First-principles data

At the r2SCAN+D3(BJ) level, ZrS3 [P2_1/m, no. 11] (on the lattice of ZrSe3) shows an average nearest-neighbor distance ⟨dNN⟩ of 2.340 Å and a mean first-shell distance at the S site of 2.507 Å.